Rb2Ti4H3F21 [P-1] | r²SCAN shifted to the HSE06 gap | refractive index at 589 nm at 46° to the c axis 1.49 | refractive index for 589 nm light polarised at an angle of 20° to the a-axis 1.49 | refractive index at 589 nm in a direction 20° from the b axis 1.50
KLiSeF6 [P312] | r²SCAN shifted to the HSE06 gap | ordinary refractive index at 589 nm 1.60 | c-axis refractive index at 589 nm 1.59
Zn6O(BO3)3(OH) [R3c] | r²SCAN shifted to the HSE06 gap | ordinary refractive index at 589 nm 1.65 | c-axis refractive index at 589 nm 1.70
Sr4GaMoO8 [Cmmm] | r²SCAN+U shifted to the HSE06 gap | a-axis refractive index at 589 nm 2.18 | refractive index for 589 nm light polarised parallel to the b-axis 2.12 | c-axis refractive index at 589 nm 2.17
Li3ScF6 [P-3c1] | r²SCAN shifted to the HSE06 gap | ordinary refractive index at 589 nm 1.45 | c-axis refractive index at 589 nm 1.43
C3H7NS [P212121] | r²SCAN+rVV10 shifted to the HSE06 gap | a-axis refractive index at 589 nm 1.79 | refractive index for 589 nm light polarised parallel to the b-axis 1.92 | c-axis refractive index at 589 nm 1.69
C18H20Cl6N2O2Pt [P-1] | r²SCAN+rVV10 shifted to the HSE06 gap | refractive index for 589 nm light polarised at an angle of 22° to the a-axis 1.76 | refractive index at 589 nm at 50° to the c axis 2.00 | refractive index at 589 nm in a direction 34° from the b axis 2.16
KTmSnCl6 [P312] | r²SCAN+rVV10 shifted to the HSE06 gap | ordinary refractive index at 589 nm 1.88 | c-axis refractive index at 589 nm 1.81
C20H8S2 [P21/c] | r²SCAN+rVV10 shifted to the HSE06 gap | refractive index for 589 nm light polarised parallel to the b-axis 2.39 | refractive index at 589 nm at 7° to the c axis 2.57 | n (λ = 589 nm, E nearly ⊥ bc) 2.77
PZT 75/25 (Pb4Zr3TiO12) [Cm] | r²SCAN shifted to the HSE06 gap | refractive index for 589 nm light polarised at an angle of 41° to the a-axis 2.36 | refractive index for 589 nm light polarised parallel to the b-axis 2.42 | refractive index at 589 nm at 42° to the c axis 2.43
FrGaS2 [C2/c] | r²SCAN+rVV10 shifted to the HSE06 gap | index of refraction for 589 nm light polarized perpendicular to the bc-plane 2.03 | refractive index for 589 nm light polarised parallel to the b-axis 2.03 | c-axis refractive index at 589 nm 2.15
CsNaPaCl6 [P-31c] | r²SCAN+rVV10 shifted to the HSE06 gap | ordinary refractive index at 589 nm 1.59 | c-axis refractive index at 589 nm 1.58